compound & space group & functional & result \\
\hline
tetragonal Ni3Ca2P4 & P-4m2 & PET-OMat-S (machine-learned potential) & elastic stiffness constant C44 79.71 GPa; Poisson's ratio ν_H in the Hill approximation 0.239; v_L (polycrystal) 6.562 km/s; shear sound speed (polycrystalline) 3.843 km/s; Debye characteristic temperature from elastic data 508.7 K \\
trigonal AlGaInP3 & P3m1 & GFN1-xTB (tight binding) & elastic stiffness constant C44 28.95 GPa; Poisson's ratio ν_H in the Hill approximation 0.300; Vickers hardness (empirical model) 4.919 GPa; v_L (polycrystal) 5.609 km/s; shear sound speed (polycrystalline) 2.996 km/s; Debye characteristic temperature from elastic data 349.3 K \\
rhombohedral Al2Y2Se & R-3m & PET-OMat-S (machine-learned potential) & elastic stiffness constant C44 48.56 GPa; Poisson's ratio ν_H in the Hill approximation 0.222; v_L (polycrystal) 5.277 km/s; shear sound speed (polycrystalline) 3.155 km/s; Debye characteristic temperature from elastic data 363.6 K \\
AlZr6Sn & P-6m2 & PET-OMAD-S (machine-learned potential) & elastic stiffness constant C44 46.38 GPa; Poisson's ratio ν_H in the Hill approximation 0.327; v_L (polycrystal) 4.734 km/s; shear sound speed (polycrystalline) 2.402 km/s; Debye characteristic temperature from elastic data 290.6 K \\
tetragonal Pd3MoTi4 & P4/mmm & PET-MAD-S 1.6 (machine-learned potential) & elastic stiffness constant C44 51.51 GPa; Poisson's ratio ν_H in the Hill approximation 0.395; v_L (polycrystal) 4.937 km/s; shear sound speed (polycrystalline) 2.061 km/s; Debye characteristic temperature from elastic data 276.9 K \\
rhombohedral Sn3NiHf2 & R-3m & hybrid DFT (HSE06) & elastic stiffness constant C44 39.62 GPa; Poisson's ratio ν_H in the Hill approximation 0.326; v_L (polycrystal) 3.999 km/s; shear sound speed (polycrystalline) 2.034 km/s; Debye characteristic temperature from elastic data 250.8 K \\
trigonal CuAuY2Ge2 & P3m1 & PET-OMAD-S (machine-learned potential) & elastic stiffness constant C44 66.30 GPa; Poisson's ratio ν_H in the Hill approximation 0.272; v_L (polycrystal) 4.471 km/s; shear sound speed (polycrystalline) 2.503 km/s; Debye characteristic temperature from elastic data 309.2 K \\
tetragonal MoWHfTa & P4mm & PET-OMat-S (machine-learned potential) & elastic stiffness constant C44 37.38 GPa; Poisson's ratio ν_H in the Hill approximation 0.391; v_L (polycrystal) 4.035 km/s; shear sound speed (polycrystalline) 1.709 km/s; Debye characteristic temperature from elastic data 220.7 K \\
rhombohedral ZnPtSr2 & R3m & PET-OMAD-S (machine-learned potential) & elastic stiffness constant C44 12.49 GPa; Poisson's ratio ν_H in the Hill approximation 0.278; v_L (polycrystal) 3.084 km/s; shear sound speed (polycrystalline) 1.710 km/s; Debye characteristic temperature from elastic data 178.7 K \\
trigonal Al6PAs4Sb & P3m1 & PET-OMat-S (machine-learned potential) & elastic stiffness constant C44 31.16 GPa; Poisson's ratio ν_H in the Hill approximation 0.263; Vickers hardness (empirical model) 5.505 GPa; v_L (polycrystal) 5.672 km/s; shear sound speed (polycrystalline) 3.215 km/s; Debye characteristic temperature from elastic data 368.5 K \\
tetragonal PdKNaH2 & I4mm & PET-OMAD-S (machine-learned potential) & elastic stiffness constant C44 17.07 GPa; Poisson's ratio ν_H in the Hill approximation 0.179; v_L (polycrystal) 3.525 km/s; shear sound speed (polycrystalline) 2.204 km/s; Debye characteristic temperature from elastic data 276.2 K \\
cubic Pd2TiMg & Fm-3m & hybrid DFT (HSE06) & elastic stiffness constant C44 60.89 GPa; Poisson's ratio ν_H in the Hill approximation 0.374; v_L (polycrystal) 4.965 km/s; shear sound speed (polycrystalline) 2.228 km/s; Debye characteristic temperature from elastic data 299.2 K \\